First-principles data

At the r2SCAN0 level, Cu2ZnSnS4 [I-42m] shows a theoretical E_g^dir of 2.028 eV.
According to DD-PBE0, Ca4SeS5 [Cm] (using the Ba4SeS5 cell parameters) (remark: doubtful: a control may not isolate what it is meant to, or may not be quite as described) has a theoretical E_g^dir of 3.179 eV.
According to optB86b-vdW, Be4TeS3 [Pm] (remark: doubtful: it includes the strain energy of another functional's geometry) has an E_f of -0.86 eV atom⁻¹.
At the r2SCAN meta-GGA level, NaSbO2 [C2/c] shows a low-frequency dielectric constant of 18.3.